Calculated properties

compound	space group	system	theory	remark	result
tetragonal Fe1 Mn1 S2	P-4m2	-	LDA	doubtful	cell volume per atom 15.3 Å3/atom
NiCu2Sn4	R-3m	-	r2SCAN	-	ΔH_f -0.01 eV per atom
orthorhombic Cd1 Ge1 O3	Pnma	fixed CdSnO3 cell	HSE06	-	computed lowest direct band-gap energy E_dir 1.383 eV
cubic F1 Mg6 N1 Si2	Fm-3m	-1.6% (111) biaxial strain	HSE06	-	cell volume per atom 15.1 Å3/atom
cubic Co1 Ti1	Pm-3m	-1% (110) biaxial strain	PBEsol+SOC	-	average DOS within approximately ±0.2 eV of the Fermi level 1.175 states/eV per atom; largest single-site spin moment (m_max) 0.672 μ_B; max. abs. orbital moment on a single atom 0.025 μ_B
URh2Ge2	I4/mmm	+2.4% uniaxial strain along [100]	HSE06	-	net magnetization 0.00 μ_B/atom
hexagonal P1 Sc1	P-6m2	-	PBEsol	-	average DOS within approximately ±0.2 eV of the Fermi level 0.166 states/eV per atom; mean Fermi velocity ⟨v_F⟩ 4.225 10⁵ m/s; E − E(NiAs-type) 203.4 meV atom⁻¹
Ge6Se5Te	C2/m	at 0.5 GPa	r2SCAN	-	lattice parameter a 17.57 Å; unit cell dimension b 3.974 Å; cell parameter along the c axis 8.233 Å; crystallographic density D_x 5.677 g cm⁻³; mean NN distance 2.682 Å; shortest Te–neighbor distance in the first coordination shell 2.918 Å
tetragonal Cd1 Cr1 Pt2	P4/mmm	-1.2% uniaxial strain parallel to [110]	PBEsol	-	cell volume per atom 15.0 Å3/atom
CsUF6	R-3	-	SevenNet-0 (machine-learned potential)	-	incompressibility 17 GPa
hexagonal Pb5 Se4 Te1	P63/mmc	-	PBEsol	-	cell volume per atom 36.3 Å3/atom
Hf6GaAs2	P3	-	MACE-MPA-0 (machine-learned potential)	without LO-TO splitting	top zone-centre optical mode 220 cm^-1